Simulation summary

| crystal | system | theory | remark | result |
|---|---|---|---|---|
| gas-phase reaction Ir(Me-amd)(CO)2 + NH3 → Ir(NH2)(CO)2 + HMe-amd | Me-amd: N,N'-dimethylacetamidinato | r²SCAN-D4//PBE0-D3(BJ) | not checked against measurements; the saddle lies below the separated products; the reactants first form a complex; the barrier from the reactants' complex may be much higher | ΔH‡ (298 K), one step, relative to separated reactants -27.8 kJ mol⁻¹ |
| gas-phase reaction AlH2Me → AlH + CH4 | - | r²SCAN-D4//PBE0-D3(BJ) | not checked against measurements | Δ‡H at 298 K (one step) 286.1 kJ mol⁻¹ |
| gas-phase reaction SiBr3N(CH3)2 → CH3NCH2 + SiHBr3 | - | rev-vdW-DF2//PBE0-D3(BJ) | the same calculation in ωB97M-V missed its lab check on main-group barriers | one-step enthalpy of activation, 298 K 271.2 kJ mol⁻¹ |
| vapor-phase oxidative addition (OA) step Mo(CO)5 + CH4 → MoH(CH3)(CO)5 | - | PW6B95-D3(BJ)//ωB97X-D3(BJ) | the same calculation in ωB97M-V missed its lab check on activation energies | ΔH‡ (298 K, singlet path, vs. separated reactants) 113.3 kJ mol⁻¹ |
| the gas-phase reaction WF4 + H2 → WHF3 + HF | - | PBE0-D3(BJ) | not checked against measurements; the products need a change of spin; oxidative addition wasn't searched | ΔH‡ (298 K), one step, relative to separated reactants 117.4 kJ mol⁻¹; S(TS) − ΣS(separated reactants) at 298 K and 1 bar, one step -110 J/(mol K) |
| ligand-exchange pathway from TaI5 + Al(C2H5)3 to Ta(C2H5)I4 + Al(C2H5)2I in the gas phase | - | r²SCAN-D4//ωB97X-D3(BJ) | not checked against measurements | ΔH‡ (298 K, singlet path, vs. separated reactants) -22.6 kJ mol⁻¹ |
| gas-phase reaction Ti(OtBu)4 → Ti(OH)(OtBu)3 + Me2C=CH2 | - | ωB97M(2)//PBE0-D3(BJ) | not checked against measurements | Δ‡H at 298 K (one step) 220.2 kJ mol⁻¹ |
| gas-phase reaction Ga(nPr)3 → GaH(nPr)2 + propene | - | PBE0-D3(BJ) | the same calculation in ωB97M-V missed its lab check | Δ‡H at 298 K (one step) 130.7 kJ mol⁻¹; ΔS‡ (298 K, 1 bar), one step 2 J/(mol K) |
| gas-phase reaction CH3CH2SH + cyclo[CH2SiH2CH2SiH2] → CH3CH2SSiH2CH2SiH2CH3 | second reactant: a molecular model of a carbosilane ring of two Si; surface modeled: a low-k organosilicate | PBE0-D3(BJ)//ωB97X-D3(BJ) | not checked against measurements | ΔH‡ (298 K, singlet path, vs. separated reactants) 144.5 kJ mol⁻¹ |
| gas-phase reaction Mo(acac)3 + NH3 → Mo(NH2)(acac)2 + Hacac | acac: acetylacetonato | r²SCAN-D4//PBE0-D3(BJ) | not checked against measurements; the saddle lies below the separated products; the barrier from the reactants' complex may be much higher | ΔH‡ (298 K), one step, relative to separated reactants 136.3 kJ mol⁻¹ |
| gas-phase reaction Ta(NtBu)(NEt2)3 + NH3 → Ta(NtBu)(NH2)(NEt2)2 + HNEt2 | - | ωB97M-V//PBE0-D3(BJ) | not checked against measurements; the barrier from the reactants' complex may be much higher | ΔH‡ (298 K), one step, relative to separated reactants 32.3 kJ mol⁻¹; ΔG^‡ at 298 K, 1 bar for one step, referenced to isolated reactants 86 kJ mol⁻¹; ΔG^‡ at 500 K, 1 bar for one step, referenced to isolated reactants 120 kJ mol⁻¹; ΔG^‡ at 700 K, 1 bar for one step, referenced to isolated reactants 153 kJ mol⁻¹ |
| gas-phase reaction Pt(dmap)2 + H2O → Pt(OH)(dmap) + Hdmap | dmap: 1-dimethylamino-2-propoxo | ωB97M-V//PBE0-D3(BJ) | not checked against measurements; the saddle lies below the separated products; the barrier from the reactants' complex may be much higher | ΔH‡ (298 K), one step, relative to separated reactants 88.6 kJ mol⁻¹; ΔG^‡ at 298 K, 1 bar for one step, referenced to isolated reactants 134 kJ mol⁻¹; ΔG^‡ at 500 K, 1 bar for one step, referenced to isolated reactants 164 kJ mol⁻¹; ΔG^‡ at 700 K, 1 bar for one step, referenced to isolated reactants 195 kJ mol⁻¹ |
| gas-phase reaction Al(N(CH3)2)2(EtCp) → AlH(N(CH3)2)(EtCp) + CH3NCH2 | - | PBE0-D3(BJ) | the same calculation in ωB97M-V missed its lab check on main-group barriers | one-step enthalpy of activation, 298 K 173.8 kJ mol⁻¹; entropy of activation at 298 K and 1 bar for a single step 5 J/(mol K) |
| the gas-phase reaction CoBr2 + SiH4 → CoHBr + SiH3Br | - | r²SCAN-D4//PBE0-D3(BJ) | not checked against measurements; the saddle lies below the separated products; oxidative addition wasn't searched | ΔH‡ (298 K), one step, relative to separated reactants 67.1 kJ mol⁻¹ |
| the gas-phase reaction Si(CH3)2(N(CH3)2)2 + B(OH)(OSiH3)2 → Si(CH3)2(N(CH3)2)(OB(OSiH3)2) + HN(CH3)2 | second reactant: a molecular model of boron's hydroxyl; surface modeled: silica | ωB97M-V//ωB97X-D3(BJ) | not checked against measurements; part of the path wasn't followed, so the barrier may be higher | ΔH‡ (298 K, singlet path, vs. separated reactants) 39.1 kJ mol⁻¹ |
| the gas-phase reaction Zr(OEt)4 → Zr(OH)(OEt)3 + C2H4 | - | CCSD(T)//PBE0-D3(BJ) | not checked against measurements | Δ‡H at 298 K (one step) 279.5 kJ mol⁻¹ |
| gas-phase reaction MnCp2 + H2O → MnCp(OH) + CpH | - | r²SCAN-D4//PBE0-D3(BJ) | not checked against measurements; the saddle lies below the separated products; a ground state's spin is unsure; the barrier from the reactants' complex may be much higher | ΔH‡ (298 K), one step, relative to separated reactants 11.8 kJ mol⁻¹ |
| the gas-phase reaction AlH2(CH3O) → AlH3 + HCHO | - | RPBE//PBE0-D3(BJ) | the same calculation in ωB97M-V missed its lab check on main-group barriers; the saddle lies below the separated products | one-step enthalpy of activation, 298 K 165.8 kJ mol⁻¹ |
| gas-phase reaction SiMe2(OMe)2 + NH3 → SiMe(NH2)(OMe)2 + CH4 | - | r²SCAN-D4//PBE0-D3(BJ) | not checked against measurements; the barrier from the reactants' complex may be much higher | ΔH‡ (298 K), one step, relative to separated reactants 188.0 kJ mol⁻¹ |
| addition WOF4(g) + SiH4(g) → WH(SiH3O)F4(g) | - | PBE0-D3(BJ)//ωB97X-D3(BJ) | not checked against measurements | ΔH‡ (298 K, singlet path, vs. separated reactants) 100.3 kJ mol⁻¹ |
| vapor-phase oxidative addition (OA) step CuCl + CH3CH2I → Cu(C2H5)ClI | - | PBE0-D3(BJ)//ωB97X-D3(BJ) | the same calculation in ωB97M-V missed its lab check on activation energies; a lower saddle may exist; backside and radical paths weren't searched | TS enthalpy relative to isolated reactants (triplet surface, T = 298 K) 152.9 kJ mol⁻¹ |
| gas-phase reaction BH2(NEtMe) → BH + HNEtMe | - | r²SCAN-D4//PBE0-D3(BJ) | not checked against measurements; the saddle lies below the separated products; the program warned about an electronic state | Δ‡H at 298 K (one step) 428.2 kJ mol⁻¹ |
| abstraction IrF6(g) + H(g) → IrF5(g) + HF(g) | - | PW6B95-D3(BJ)//ωB97X-D3(BJ) | the same calculation in ωB97M-V missed its lab check on activation energies; spin-contaminated; part of the path wasn't followed, so the barrier may be higher; strong spin-orbit coupling is left out | TS enthalpy relative to isolated reactants (triplet surface, T = 298 K) -11.5 kJ mol⁻¹ |
| gas-phase reaction Si(OCH3)3(CH2CH2CH3) + HOSiH2OSiH2OH → Si(OCH3)2(CH2CH2CH3)(OSiH2OSiH2OH) + CH3OH | second reactant: a molecular model of a pair of neighbouring silanols; surface modeled: silica | PW6B95-D3(BJ)//ωB97X-D3(BJ) | not checked against measurements; a proton relay through the neighboring OH wasn't searched, and can be far lower | ΔH‡ (298 K, singlet path, vs. separated reactants) 54.8 kJ mol⁻¹ |